Computed values

Mg2BeHg9S6Te6 (Cm, monoclinic) / r2SCAN+SOC (remark: doubtful: it includes the strain energy of another functional's geometry) / formation energy -0.40 eV per atom
ordered MoVS0.5Te3.5 (P3m1, trigonal) / PBEsol+DMFT / largest lasting moment of a d shell in the paramagnet 0.735 μB / largest instantaneous moment of a d shell 2.003 μB / mass enhancement of the quasiparticles 1.618